DFT results

Cd2HgSe3 (space group No. 9) | hybrid DFT (HSE06) | calculated band-gap energy: 0.9 eV
Al2Nb3TiC2 (space group No. 156) | DFT (r2SCAN) | bulk modulus: 177 GPa
MgHfN2 (space group I41/amd) | r2SCAN+rVV10 | bulk modulus: 210 GPa
spinel magnesium thiochromite | Boltzmann equation in the hybrid HSE06 (remark: without scattering by spins) | κL,max/κL,min at 300 K (HSE06, BTE): 1.00 | HSE06 Boltzmann-transport lattice thermal conductivity κl along the poorest-conducting direction at 300 K: 22.53 W/m-K | average lattice thermal conductivity at 300 K from the Boltzmann transport equation (HSE06): 22.53 W/m-K | directionally averaged HSE06 κL at 300 K with 50 nm grains: 7.2 W/m-K
InAgGeS4 (space group No. 82) | hybrid DFT (HSE06) (remark: with a line 83% as strong at 306 cm⁻¹) | HSE06 frequency of the strongest IR mode: 378 cm^-1
Al3Ta2Hf2 (space group No. 191) | DFT (r2SCAN) | bulk modulus: 151 GPa
LaCa4Te5 (space group No. 87) | DFT (r2SCAN) | photon-energy span of the optically clear window above the lowest-lying plasmon mode: 0.04 eV | width of the photon-energy range with indefinite permittivity: 0.00 eV | C*: 11 | CIELAB L*: 50 | a* value: -1 | CIELAB yellow-blue coordinate b*: -11
Ga11Y3 (space group No. 71) | DFT (r2SCAN) | atomic volume: 19 Å3/atom